Computed values

Within LAK with a full core hole on r²SCAN geometries, an O atom (neighbours Zn at 1.90 Å (which has 4 O), Zn at 1.97 Å (5 O), In at 2.11 Å (6 O), Zn at 2.26 Å (5 O)) in amorphous InGaZnO4 (a-InGaZnO4) (defect-free, melt-quenched sample 3, broadened by 1 eV, energy scale aligned to the experimental peak of ZnO) (remark: such values missed their lab check; a learned potential made the glass) is found to have an onset energy of the oxygen K-edge NEXAFS spectrum at the 0.25 Mb level of 531.78 eV, a centre of gravity of the oxygen K-edge X-ray absorption spectrum over 528–548 eV of 538.34 eV, an oxygen K-edge absorption peak energy (1st of 2 peaks) of 533.6 eV and a hν at the 2nd of 2 O K-edge absorption maxima of 537.3 eV. The etch step (*O)(*Si)(*SiH)SiH + H(g) → (*O)(*Si)SiH2 + *SiH• (H• breaking the Si-Si dimer bond; O inserted in one of its back bonds) on Si(100)-(2×1), with one H on each dimer atom (1.18 nm² cell) was studied in r²SCAN+rVV10, where its zero-point contribution to the reaction energy, referenced to the separated reactants and taken to the product equals 0.18 eV. Within DFT (r2SCAN), a B interstitial in cubic gallium phosphide (minimum-energy geometry along the jump path) (remark: not checked against measurements) is found to have a minimum eigenvalue of the elastic dipole tensor P(q = +1), electron chemical potential at the VBM (positive for a defect that expands the host) of 0.8 eV, a P_2 (principal elastic dipole components ordered P_1 ≤ P_2 ≤ P_3, positive = expansive), q = +1, E_F = E_VBM of 8.2 eV and a P_max(q = +1, E_F = E_VBM), largest eigenvalue of the elastic dipole tensor (positive = expansion) of 18.0 eV. Within HSE06-D3(BJ)//r²SCAN+rVV10, an inhibitor layer of aniline (bound by aniline + F* → C6H6N* + HF) on amorphous SiO2 slab terminated by 4.1 F per nm² (in-plane cell area 1.45 nm²) (remark: r2SCAN+rVV10 missed its lab check on layers' densities and losses; one patch of a glass that a learned potential made; the full layer is unfavourable at 200 °C and 100 Pa; the slab has a lower form; this layer may not form) is found to have a reaction energy per added molecule from 2.8 to 3.4 per nm² of 0.32 eV and a reaction energy per added molecule from 3.4 to 4.1 per nm² of 1.02 eV. Within HSE06-D3(BJ)//r²SCAN+rVV10, H2 adsorbed on amorphous HfO2 with 6.7 OH per nm², carrying the product of O-H* + RuCp2 → O-Ru(C5H5)* + CpH (1.19 nm² cell) (remark: not checked against measurements; one patch of a glass that a learned potential made; the reference surface relaxed to a lower form) is found to have a ΔE_ads for the molecularly adsorbed state (negative = stable) of -0.27 eV. A C atom (in CH3S; bonded to 3 H and S) of reacted MeSH (split into CH3S (on Mo) and H (on Mo)) on Mo(110), with half a layer of O in threefold hollows (2×1) (coverage 0.89 per nm²) was studied in RPBE ΔSCF on r²SCAN+rVV10 geometries (remark: its lab check passed, but had no case like this; other products may be lower), where its C 1s core-level binding energy (CLBE, Fermi-level reference, aligned to one measured peak) equals 284.56 eV. w-GaN:In with In at 41.7% of cation sites (fully relaxed Ga28In20N48 supercell, one special quasi-random structure) was studied in DFT (PBEsol) (remark: not checked against measurements), where its static dielectric constant perpendicular to c at fixed strain equals 12.02 and its static relative permittivity ε_r along c at constant strain equals 13.27. Within hybrid DFT (HSE06), Re on Ti's site in anatase TiO2 [I41/amd] is found to have a Re–O nearest-neighbour bond length for charge +3 of 1.83 Å, an off-center distance of the Re dopant, charge state +3 of 0.00 Å, a Re–O nearest-neighbour bond length for charge +2 of 1.82 Å, an off-center distance of the Re dopant, charge state +2 of 0.10 Å, a Re–O nearest-neighbour bond length for charge +1 of 1.85 Å and an off-center distance of the Re dopant, charge state +1 of 0.09 Å. Within transition-state theory on r²SCAN+rVV10, the reaction MoCl5 → MoCl4* + Cl* at a full inhibitor layer of (dimethylamino)trimethylsilane (bound by SiMe3(NMe2) + H* → SiC3H9* + C2H7N; 2.7 per nm²) on amorphous WO3 with 4.1 OH per nm² (a model of tungsten's native oxide) (1.46 nm² cell, gas at 10 Pa) (remark: not checked against measurements; a higher saddle may lie on the way; an unconfirmed saddle; one patch of a glass that a learned potential made; with estimated vibrations) is found to have an Arrhenius E_a of the reaction from the adsorbed state at 400 °C of 1.03 eV, a log10 of the forward prefactor in s⁻¹ at 400 °C, with the adsorbed state as the initial state of 11.1, a log10 of the first-order rate constant for reaction of the adsorbed species, in s⁻¹, at 400 °C of 3.4 and a base-10 logarithm of the per-site forward rate in s⁻¹ at 400 °C, assuming no reverse reaction of -6.6. Cu diffusion within the Σ5 symmetric tilt grain boundary with (210) boundary plane and [001] tilt axis in fcc Al was studied in RPBE (remark: the same calculation in r2SCAN missed its lab check), where its relative energy of substitutional Cu, referenced to the most stable Cu state there equals 0.23 eV, its energy of the Cu_Al–V_Al pair relative to the most stable Cu state there equals 0.44 eV and its relative energy of the Cu interstitial or interstitialcy, referenced to the most stable Cu state there equals 0.00 eV. One impact of a neutral 6.8 eV Xe atom on bare Pt(111) (incident at 45° from the normal, on a line that passes 0.94 Å from Pt at the top and 1.90 Å from Pt at the top, slab at 0 K, depths below the host's highest atom, negative above it) was studied in r²SCAN molecular dynamics (remark: one trajectory, not a mean), where its lattice kinetic energy of the slab at time 108.8 fs equals 0.38 eV, its lattice kinetic energy of the slab at time 134.4 fs equals 0.91 eV, its lattice kinetic energy of the slab at time 189 fs equals 0.98 eV, its lattice kinetic energy of the slab at time 241.5 fs equals 0.84 eV, its lattice kinetic energy of the slab at time 293.5 fs equals 0.90 eV and its lattice kinetic energy of the slab at time 345.8 fs equals 1.36 eV. A Cu interstitial in zinc-blende SiGe (an ordered alloy, charge 0, spin 1/2, about Td symmetry, nucleus: Si with 4 Ge at 2.40 Å, 9.9 Å from the atom with the most spin, mean of 12 alike) was studied in DD-PBE0 on HSE06 geometries (remark: probably depends on the cell's size; the isotropic part lacks core polarization), where its isotropic part of the ²⁹Si hyperfine tensor equals -3.95 MHz and its axial component b of the ²⁹Si hyperfine tensor (A∥ = a + 2b) equals -0.41 MHz. gold [No. 225] was studied in RPBE on rescaled r²SCAN geometries (remark: not checked against measurements), where its bulk Sharvin conductance per unit area in the [110] direction at room temperature equals 0.873 ×10¹⁵ S/m². Au3 adsorbed on single-layer 1T-HfS2 (lowest-lying isomer found, unreacted with the support) was studied in rev-vdW-DF2 (remark: the same calculation in r2SCAN+rVV10 missed its lab check; rests on an intact structure that is metastable against reacting with the surface), where its E_b/n relative to isolated adatoms (positive = attractive) equals 0.90 eV and its detachment energy of one atom to an isolated adatom equals 1.35 eV. Within PBE0-D3(BJ)//ωB97X-D3(BJ), gaseous IrF3 (name: iridium trifluoride) (remark: not checked against measurements) is found to have a vertical ionisation energy (VIE) of 11.05 eV and an electron affinity (vertical) of 2.45 eV. the reactant complex (RC) of the protolysis TaCl5(g) + HCOOH(g) → Ta(HCOO)Cl4(g) + HCl(g) (calculated as a singlet) was studied in r²SCAN-D4//ωB97X-D3(BJ) (remark: not checked against measurements), where its relative enthalpy at 298 K (vs. separated reactants) equals -86.0 kJ mol⁻¹. An O atom (bonded to 2 In, 1 Ga and 1 Zn; 3.80 Å from the defect) at interstitial H (charge -1; as a hydroxyl; nearest metals Zn at 2.6 Å, In at 2.7 Å, In at 2.8 Å, In at 3.0 Å and Ga at 3.2 Å) in amorphous 2:2:1 indium-gallium-zinc oxide was studied in LAK on r²SCAN geometries (remark: such values missed their lab check; a learned potential made the glass; metals trap two of the electrons, and in HSE06 such forms are almost never as stable as charge +1; includes a lasting rearrangement of the glass), where its C_Q(¹⁷O) equals 2.23 MHz. gaseous TiCpMe (name: (cyclopentadienyl)(methyl)titanium) was studied in r²SCAN-D4//ωB97X-D3(BJ) (remark: not checked against measurements), where its vertical ionisation energy (VIE) equals 6.23 eV, its adiabatic ionization energy equals 6.11 eV and its electron affinity (vertical) equals 0.39 eV. The complex formed by a N vacancy and a S-for-N substitution in wurtzite aluminum nitride (q = 0) was studied in DFT (r2SCAN), where its Bader charge on a single Al atom at 3.6 Å from the defect centre equals 2.37 e, its Bader charge on a single N atom at 4.0 Å from the defect centre equals -2.40 e, its Bader charge on a single N atom at 4.1 Å from the defect centre equals -2.41 e, its Bader charge on a single N atom at 4.2 Å from the defect centre equals -2.41 e, its Bader charge on a single N atom at 4.5 Å from the defect centre equals -2.39 e and its Bader charge on a single N atom at 5.2 Å from the defect centre equals -2.41 e. Within ωB97M-V/SMD//B3LYP-D4, the aqueous cleavage of the Si-C bond of SiF3-CH3 (a cluster model of a low-k organosilicate) by HF2⁻ (3 further explicit waters, etchant at 1 mol/L, associative path) (remark: this method missed its lab check; the change with temperature is unreliable) is found to have a Gibbs free energy barrier at 80 °C (largest rise from the reactants or any preceding minimum) of 118.0 kJ mol⁻¹ and a log10 of the Eyring rate constant per bond (s⁻¹) at 80 °C and 1 M etchant of -4.6. Within harmonic transition-state theory on rev-vdW-DF2, the reaction SiI3N(C(CH3)(NCH3))(CH3)* → SiI2N(C(CH3)(NCH3))(CH3)* + I* on Si-terminated IrSi(011) (axes b < a < c) (remark: this method missed its lab check on barriers) is found to have a log10 of the reverse rate coefficient in s⁻¹ per surface site at 300 °C, for unit coverages of the reacting species of -9.2 and a reactive sticking coefficient at 300 °C (log10) of 0.0. Within r²SCAN+rVV10 on rescaled rev-vdW-DF2 geometries, substitutional C at the Al site 4.2 Å below the Al/Ru-terminated RuAl(110) surface (C shifts off the site during geometry optimization) (remark: the same calculation in rev-vdW-DF2 missed its lab check on pure metals; the slab may have a lower magnetic state) is found to have an E_sub (C from CH4(g) − 2 H2(g), Al to Al(s)) of 5.19 eV. Within r²SCAN-D4/SMD//B3LYP-D4 with 12 explicit outer waters, the aqueous equilibrium [NbOF(OH)3(H2O)]⁻ + HF ⇌ [NbOF2(OH)2(H2O)]⁻ + H2O (remark: not checked against measurements, and ωB97M-V/SMD's mean absolute error on binding constants is 1.8 log units) is found to have a logarithmic equilibrium constant log K at 25 °C of 7.7. A Pd-for-Si substitution in 4H-silicon carbide (4H, Si(h) site, charge state -1, 3 unpaired electrons, free-carrier scattering neglected, defect concentration 1×10²⁰ cm⁻³, directionally averaged) was studied in HSE06 (partly with r²SCAN force constants) + T-matrix and Boltzmann transport (remark: the same calculation in r2SCAN missed its lab check on dopants that give free carriers; the defect's scattering is probably a little low; leaves out scattering by the defect's spin or reorientation; from a small supercell, whose images affect the defect strongly), where its lattice contribution to the thermal conductivity at 200 K equals 253 W m⁻¹ K⁻¹, its lattice contribution to the thermal conductivity at 400 K equals 131 W m⁻¹ K⁻¹ and its lattice contribution to the thermal conductivity at 600 K equals 93.0 W m⁻¹ K⁻¹.